{"formula": "Ca₃Cs₂Ge₈", "sg": "#12", "xc": "r2SCAN", "net spin moment [μ_B/atom]": 0.0}